DFT results

| Crystal | Symmetry | Case | Functional | Remark | Result |
|---|---|---|---|---|---|
| 2H epsilon-gallium monoselenide | - | Ir$_\text{Se}$ (site 2 of 2), x_Ir = 25% | HSE06+D3(BJ) | - | net μ$_{spin}$ per cell 1 μB |
| Nb2VPd9 | P4/mmm | neutral Pd vacancy (site 1 of 4), 24-atom cell | r2SCAN | - | net μ$_{spin}$ per cell 6.51 μB; largest local magnetic moment (spin contribution) 2.376 μB |
| SrSnS3 | R-3 | V substituting for Sn, 1 in 6 | r2SCAN | - | net μ$_{spin}$ per cell 1 μB; largest local magnetic moment (spin contribution) 1.059 μB |
| Mn2 Nb1 Zr1 | Fm$\bar{3}$m | Ta$_\text{Nb}$, site fraction 1/8 | r2SCAN | doubtful | net μ$_{spin}$ per cell 4.395 μB |
| S8 Sn3 Ti1 | P3m1 | N$_\text{S}$ (site 6 of 8), site fraction 1/24 | r2SCAN+D3(BJ) | - | net μ$_{spin}$ per cell 1 μB; largest local magnetic moment (spin contribution) 0.742 μB |
| Lu4 O12 Zr3 | P$\bar{1}$ | Sc$_\text{Zr}$ (site 2 of 2), site fraction 1/6 | r2SCAN+rVV10 | - | net μ$_{spin}$ per cell 1 μB; largest local magnetic moment (spin contribution) 0.189 μB |
| O8 Ta2 Zn3 | C2/c | Bi$_\text{Zn}$ (site 1 of 2), site fraction 1/6 | PBEsol | - | net μ$_{spin}$ per cell 0.996 μB; largest local magnetic moment (spin contribution) 0.141 μB |
| Hf1 In2 Mn1 O6 | R3 | Va$_\text{In}$[0] (site 2 of 2), supercell of 40 atoms | PBEsol+U | - | net μ$_{spin}$ per cell 17 μB; largest local magnetic moment (spin contribution) 4.671 μB |
| Bi1 Sb1 Sc2 Te6 | - | Br$_\text{Te}$ (site 1 of 6) in a sheet, site fraction 1/12 | PBEsol | doubtful: the moment doesn't fit the electron count, so bands are partly filled on this k-mesh | net μ$_{spin}$ per cell 0.724 μB; largest local magnetic moment (spin contribution) 0.091 μB |
| H1 I1 O1 Sr1 | P6$_3$mc | S$_\text{I}$, site fraction 1/8 | r2SCAN+rVV10 | - | net μ$_{spin}$ per cell 0.990 μB; largest local magnetic moment (spin contribution) 0.733 μB |
| sillimanite (Al2SiO5) | Pnma | Cu substituting for Al (6-fold site), 1 in 8 | WC | - | net μ$_{spin}$ per cell 2 μB; largest local magnetic moment (spin contribution) 0.934 μB |
| Ga1 In3 S2 Se2 | Cm | Va$_\text{In}$[0] (next to 1 Ga, 1 S and 2 Se), supercell of 24 atoms | TASK | - | net μ$_{spin}$ per cell 1 μB; largest local magnetic moment (spin contribution) 0.170 μB |